Simulation summary

gas-phase electron-impact dissociative ionization e + WH2F2 → WH2F⁺ + F + 2e by ωB97M-V//ωB97X-D3(BJ) (remark: not checked against measurements; a ground state's spin is unsure) → 0 K thermochemical threshold energy 14.34 eV
gas-phase dissociative electron attachment e⁻ + CH2=CHCN → C2H3 + CN⁻, parent molecule: acrylonitrile by B2GP-PLYP-D3(BJ)//ωB97X-D3(BJ) (remark: not checked against measurements) → 0 K thermochemical threshold energy 1.83 eV